Calculated properties

YAl3P4 in Cm, no. 8 by DFT-PBE → crystal density 2.613 g cm⁻³, average nearest-neighbor distance ⟨d_NN⟩ 2.424 Å, lattice parameter along the a axis 14.96 Å, unit cell dimension b 4.007 Å, c-axis lattice parameter 7.041 Å, angle between the a and c axes of the conventional cell 117.8 °